Computed values

crystal  symmetry  functional  remark  formation energy [eV/atom]
PdPb2  I4/mcm  PET-OMAD-S (machine-learned potential)  -  -0.21
GaInO3  R-3  PBE+D4  doubtful: it includes the strain energy of another functional's geometry  -1.78